C13H10Cl2N2O (C2/c, #15) / r2SCAN+rVV10 / C 2p electron count per atom (filled states) 2.7 / carbon 2p band centre (filled states only, valence band top at zero) -5.08 eV / H 1s electron count per atom (filled states) 0.7 / hydrogen 1s band centre (filled states only, valence band top at zero) -6.42 eV / O 2p electron count per atom (filled states) 4.7 / oxygen 2p band centre (filled states only, valence band top at zero) -3.55 eV
PdZr5 (P4/mmm, #123) / DFT (r2SCAN) / bare intraband plasma frequency ħω_p 4.12 eV / minimum unscreened plasma energy over polarizations 2.98 eV / position of the lowest plasmon resonance 15.59 eV / −Re(ε)/Im(ε) at a wavelength of 633 nm 0.34 / percentage of solar radiation absorbed by an opaque slab 35 % / visible light transmittance of a 10 nm film 23 %
Zr8Hf (P6/mmm, #191) / DFT (r2SCAN) / imaginary part of the interband dielectric function at 0.5 eV 63 / imaginary part of the interband dielectric function at 0.75 eV 48 / imaginary part of the interband dielectric function at 1 eV 38 / imaginary part of the interband dielectric function at 1.25 eV 34 / imaginary part of the interband dielectric function at 1.5 eV 28 / imaginary part of the interband dielectric function at 2 eV 24
PuRb3Br6 (P2_1/c, #14) / r2SCAN+U / avg. Bader vol. (Rb) 30.3 Å3 / avg. Bader vol. (Pu) 21.5 Å3 / avg. Bader vol. (Br) 46.1 Å3
C28H30O2S2 (P-1, #2) / hybrid DFT (HSE06) / calculated minimum direct band gap 1.51 eV / calculated band-gap energy (incl. SOC) 1.36 eV
CaRh4Si3 (P4/mmm) / DFT (r2SCAN) / imaginary part of the interband dielectric function at 0.5 eV 50 / imaginary part of the interband dielectric function at 0.75 eV 32 / imaginary part of the interband dielectric function at 1 eV 28 / imaginary part of the interband dielectric function at 1.25 eV 23 / imaginary part of the interband dielectric function at 1.5 eV 18 / imaginary part of the interband dielectric function at 2 eV 20
Au2Lu (I4/mmm, #139) / DFT (r2SCAN) / DOS at the Fermi level 0.31 per eV per atom
In2AgNb (P4/mmm, #123) / DFT (r2SCAN) / average Bader charge of Nb 0.70 e / average Bader charge of Ag -0.55 e / average Bader charge of In -0.07 e